Calculated properties

crystal & space group & case & method & remark & result \\
\hline
Al$_{2}$NP & P3m1 & at a pressure of 5 GPa & PET-OMAD-S+D3(BJ) (machine-learned potential) & - & lowest zone-center optical phonon frequency (negative if imaginary) 75.27 1/cm \\
wurtzite CdSe & P63mc & +1% uniaxial strain along [0001] & PBE & - & average Poisson strain -0.298 % \\
NaLiSO & P3m1 & at 5 GPa & PBE & - & volume per atom 14.9 Å3/atom \\
Si$_{5}$C$_{3}$Ge$_{2}$ & Imm2 & (001)-plane biaxial strain: +3% & PBE+D3(BJ) & - & calculated bandgap energy 0.00 eV \\
ordered W$_{0.5}$Mo$_{0.5}$Co$_{3}$ & P$\bar{6}$m2 & - & PBEsol & - & electronic DOS in a window of about ±0.2 eV centered on the Fermi energy 0.756 states/eV per atom; spin polarization P close to the Fermi level -8.66 %; max. atomic spin moment m$_{s}$ 0.335 μ_B \\
GeSb$_{2}$S$_{4}$ & R$\bar{3}$m & - & optB86b-vdW & - & electronic DOS in a window of about ±0.2 eV centered on the Fermi energy 0.428 states/eV per atom \\
Sb$_{2}$S$_{3}$ & R$\bar{3}$m & (0001)-plane biaxial strain: -0.75% & LDA & - & lowest zone-center optical phonon frequency (negative if imaginary) 63.95 1/cm \\
BiLiO$_{3}$ & R$\bar{3}$c & - & PBEsol+D3 & doubtful & harmonic average of the effective mass of holes over crystal directions 3.027 m0 \\
HfP$_{2}$S$_{6}$ & Fdd2 & (001)-plane biaxial strain: -0.5% & r²SCAN & - & harmonic average of the effective mass of holes over crystal directions 1.600 m0; elastic strain energy 0.170 meV per atom; mean in-plane normal stress in the tension-positive convention -0.115 GPa \\
Ta3Nb2Ru5 & P2/m & +4.5% shear strain between [001] and [010] & PBE & - & electronic DOS in a window of about ±0.2 eV centered on the Fermi energy 0.611 states/eV per atom; elastic strain energy 10.05 meV per atom; σ$_{shear}$ 4.471 GPa \\
Bi$_{2}$S$_{3}$ & - & two-dimensional structure & PET-OMat-S (machine-learned potential) & - & formation energy -0.35 eV per atom \\
TaCoTi & P3m1 & on the lattice of TaCoMo & RPBE & - & magnetic moment 0.26 Bohr magnetons per atom \\
Ta$_{6}$ZrC$_{7}$ & R$\bar{3}$m & at a pressure of 16 GPa & PBEsol & - & electronic DOS in a window of about ±0.4 eV centered on the Fermi energy 0.283 states/eV per atom \\
Sn3Ge & P3m1 & - & PBE & - & density 5.376 g cm⁻³; mean nearest-neighbour (NN) spacing 2.740 angstrom; unit-cell parameter a 4.526 angstrom; unit cell dimension c 7.466 angstrom; Ge-site bond length averaged over the 4 nearest neighbours 2.733 angstrom \\
Hg4S3Te & Cm & - & PBE & - & lowest zone-center optical phonon frequency (negative if imaginary) 15.74 1/cm \\
PbO & - & two-dimensional structure & GLLB-SC & - & conduction-band effective mass 0.41 m0 \\